Computed values

The (001) face of RhAu<sub>2</sub>Zn<sub>3</sub> [P4/mmm, No. 123] (outermost layer Zn, subsurface Rh) was studied in r²SCAN, where its electron work function equals 3.62 eV.
The (10-11) face of MnPd<sub>5</sub> [P-62m, No. 189] (outermost layer Pd, subsurface Pd, Pd, Pd and Pd) was studied in r²SCAN, where its electron work function equals 4.79 eV.
Within r²SCAN+rVV10, the (001) surface of Cu2CdIn2Se5 [Cm] (ending in half a plane of Se over Cu) is found to have an electron work function of 4.32 eV.
Within r²SCAN, the (0001) surface of CaNi5 [P6/mmm] (ending in CaNi2 over 3 Ni) is found to have an electron work function of 3.92 eV.
The (100) surface of HfAu [P4/nmm] (ending in HfAu over HfAu) was studied in r²SCAN, where its electron work function equals 3.63 eV.
Within r²SCAN, the (20-21) face of ZrRu<sub>6</sub>P<sub>4</sub> [P-6m2, No. 187] (outermost layer P, subsurface Ru) is found to have an electron work function of 4.58 eV.
Within r²SCAN, the (10-10) face of Zr<sub>5</sub>Pb<sub>3</sub>Sb [P6<sub>3</sub>/mcm, No. 193] (outermost layer Pb, subsurface Zr) is found to have an electron work function of 4.33 eV.
The (100) surface of Y2Sc2O [P4/mmm] (ending in YScO over YSc) was studied in r²SCAN, where its electron work function equals 3.04 eV.
Within r²SCAN, the (01-12) face of Zr<sub>5</sub>S<sub>8</sub> [R-3m, No. 166] (outermost layer Zr<sub>3</sub>S<sub>4</sub>, subsurface Zr<sub>2</sub>S<sub>4</sub>) is found to have an electron work function of 3.71 eV.
The (10-10) face of YMgAl [P-62m, No. 189] (outermost layer Al, subsurface Y) was studied in r²SCAN, where its electron work function equals 3.92 eV.
The (100) surface of TaW3 [Fm-3m] (ending in TaW over 2 W) was studied in r²SCAN, where its electron work function equals 3.97 eV.
The (120) surface of Ca5Al2Bi6 [Pbam] (ending in Ca over CaBi) was studied in r²SCAN+rVV10, where its electron work function equals 3.52 eV.
Within r²SCAN, the (001) surface of Pt3Sb [I4/mmm] (ending in half a plane of Sb over Pt) is found to have an electron work function of 4.71 eV.
Within r²SCAN, the (100) face of NdCrOSe<sub>2</sub> [C2/m, No. 12] (outermost layer a half-occupied layer of Se, subsurface Se and 2 Cr) is found to have an electron work function of 4.96 eV.
Within r²SCAN, the (110) face of L12-ordered CoPt<sub>3</sub> (outermost layer 2 Pt, subsurface CoPt) is found to have an electron work function of 4.90 eV.
The (131) face of Sr<sub>3</sub>Ir<sub>2</sub>C [C2/c, No. 15] (outermost layer Sr<sub>3</sub>Ir<sub>2</sub>C, subsurface Sr<sub>3</sub>Ir<sub>2</sub>C) was studied in r²SCAN, where its electron work function equals 2.91 eV.
The (01-12) face of MgMnIn<sub>4</sub>Se<sub>8</sub> [R3m, No. 160] (outermost layer a half-occupied layer of Mg, subsurface Se) was studied in r²SCAN+rVV10, where its electron work function equals 4.94 eV.
The (10-11) face of Sc<sub>3</sub>IrGa<sub>5</sub> [P-62m, No. 189] (outermost layer Ga, subsurface Sc) was studied in r²SCAN, where its electron work function equals 3.85 eV.
The (041) surface of Ho2ReB6 [Pbam] (ending in B over 2 B) was studied in r²SCAN, where its electron work function equals 3.75 eV.
Within r²SCAN, the (10-12) face of HfCu<sub>2</sub>P<sub>2</sub> [P-3m1, No. 164] (outermost layer P, subsurface Cu) is found to have an electron work function of 4.37 eV.
Within r²SCAN, the (100) face of TiAuIn [F-43m, No. 216] (outermost layer a half-occupied layer of Au, subsurface TiIn) is found to have an electron work function of 4.28 eV.
Within r²SCAN, the (100) face of Ca<sub>2</sub>Pt<sub>6</sub>B [Fm-3m, No. 225] (outermost layer Pt<sub>4</sub>B, subsurface Ca<sub>2</sub>Pt<sub>2</sub>) is found to have an electron work function of 5.52 eV.
The (011) face of Ba<sub>4</sub>Zn<sub>3</sub>Al [Pmm2, No. 25] (outermost layer 2 Ba, subsurface 2 Zn) was studied in r²SCAN, where its electron work function equals 1.89 eV.
Within r²SCAN, the (001) face of MnP-type ZrTe (outermost layer Te, subsurface Zr) is found to have an electron work function of 3.76 eV.
The (10-14) face of Bi<sub>2</sub>AsTe [R-3m, No. 166] (outermost layer Bi, subsurface AsTe) was studied in r²SCAN+rVV10, where its electron work function equals 4.16 eV.
Within r²SCAN, the (11-21) surface of YCuAl [P-62m] (ending in 2 Cu over 2 Y) is found to have an electron work function of 3.41 eV.
Within r²SCAN, the (001) face of SrAu<sub>2</sub>InAl [P4/nmm, No. 129] (outermost layer 2 In, subsurface Au) is found to have an electron work function of 4.05 eV.
Within r²SCAN, the (10-11) face of Zr<sub>2</sub>TlC MAX phase (outermost layer Tl, subsurface Zr and C) is found to have an electron work function of 3.72 eV.
Within r²SCAN, the (100) surface of Ba2NiIrIn4 [Amm2] (ending in half a plane of In over In and BaIr) is found to have an electron work function of 4.13 eV.
The (010) face of Mn<sub>5</sub>Ge<sub>2</sub> [Ibam, No. 72] (outermost layer Mn, subsurface Ge) was studied in r²SCAN, where its electron work function equals 4.12 eV.
The (001) surface of CrRhSnO6 [P42nm] (ending in SnO2 over RhO2) was studied in r²SCAN, where its electron work function equals 5.55 eV.
Within r²SCAN, the (11-20) face of YPdIn [P-62m, No. 189] (outermost layer In, subsurface 2 Y) is found to have an electron work function of 3.41 eV.